{"compound": "the transition state of the gas-phase silylation Pt(acac)2 + SiH4 → Pt(SiH3)(acac) + Hacac", "system": "singlet path, step 2 of 2; Hacac: acetylacetone (enol), acac: acetylacetonate", "method": "ωB97X-D3(BJ)", "distance between the Pt and O atoms whose bond is broken in the reaction [angstrom]": 1.98, "Mayer bond order of the Pt–O bond broken in the reaction": 0.69, "distance between the H and Si atoms whose bond is broken in the reaction [angstrom]": 1.95, "Mayer bond order of the H–Si bond broken in the reaction": 0.24, "r_Pt–Si (bond formed during the reaction) [angstrom]": 2.31, "platinum-silicon bond order from Mayer analysis for the bond that the reaction forms": 0.95}
{"compound": "gaseous PtOBr⁺", "system": "triplet, cation of: bromooxoplatinum", "method": "ωB97X-D3(BJ)", "Pt–O distance [angstrom]": 1.700, "Pt–Br distance [angstrom]": 2.271, "θ(Br–Pt–O) [°]": 115}
{"compound": "the transition state of the gas-phase ligand exchange Pt(acac)2 + BH3 → PtH(acac) + BH2OC(CH3)(CHC(CH3)(O))", "system": "singlet path; acac: acetylacetonate", "method": "ωB97X-D3(BJ)", "r_Pt–O (breaking bond) [angstrom]": 2.01, "Mayer bond order of the scissile platinum–oxygen bond": 0.73, "r_B–H (breaking bond) [angstrom]": 1.24, "Mayer bond order of the scissile boron–hydrogen bond": 0.86, "bond-forming Pt···H distance [angstrom]": 2.10, "BO_Mayer(Pt–H) of the forming bond": 0.12}
{"compound": "transition state of the gas-phase ligand exchange Pt(acac)2 + Al(CH3)3 → Pt(acac)(CH3) + Al(acac)(CH3)2", "system": "singlet path; acac: acetylacetonate", "method": "ωB97X-D3(BJ)", "r_Pt–O (breaking bond) [angstrom]": 2.03, "Mayer bond order of the scissile platinum–oxygen bond": 0.51, "r_Al–C (breaking bond) [angstrom]": 2.73, "Mayer bond order of the scissile aluminum–carbon bond": 0.20, "bond-forming Pt···C distance [angstrom]": 2.04, "BO_Mayer(Pt–C) of the forming bond": 0.93}
{"compound": "reactant complex of the gas-phase protolysis Pt(acac)2 + HCOOH → Pt(HCOO)(acac) + Hacac", "system": "singlet; Hacac: acetylacetone (enol), acac: acetylacetonate", "method": "ωB97X-D3(BJ)", "distance between the Pt and O atoms whose bond is broken in the reaction [angstrom]": 1.99, "Mayer bond order of the Pt–O bond broken in the reaction": 1.15, "distance between the H and O atoms whose bond is broken in the reaction [angstrom]": 0.99, "Mayer bond order of the H–O bond broken in the reaction": 0.91, "r_Pt–O (bond formed during the reaction) [angstrom]": 4.02, "platinum-oxygen bond order from Mayer analysis for the bond that the reaction forms": 0.00}
{"compound": "gaseous PtOBr2⁺", "system": "doublet, cation of: dibromooxoplatinum", "method": "ωB97X-D3(BJ)", "Pt–O distance [angstrom]": 1.686, "r(Pt-Br) (center to ligand) [angstrom]": 2.264, "bond angle ∠(Br–Pt–Br) [°]": 115, "minimum Br-Pt-O angle [°]": 122, "maximum Br-Pt-O angle [°]": 123}
{"compound": "the transition state of the gas-phase ligand exchange Pt(acac)2 + Si2H6 → PtH(acac) + CH3C(O)CHC(CH3)OSiH2SiH3", "system": "singlet path, step 2 of 2; acac: acetylacetonate", "method": "ωB97X-D3(BJ)", "distance between the Pt and O atoms whose bond is broken in the reaction [angstrom]": 1.99, "Mayer bond order of the Pt–O bond broken in the reaction": 0.58, "distance between the Si and H atoms whose bond is broken in the reaction [angstrom]": 2.51, "Mayer bond order of the Si–H bond broken in the reaction": 0.09, "r_Pt–H (bond formed during the reaction) [angstrom]": 1.53, "platinum-hydrogen bond order from Mayer analysis for the bond that the reaction forms": 0.85}
{"compound": "gaseous Pt(OAc)⁺", "system": "singlet, cation of: (acetato)platinum", "method": "ωB97X-D3(BJ)", "r(Pt-O) (center to ligand) [angstrom]": 1.959, "bond angle ∠(O–Pt–O) [°]": 66}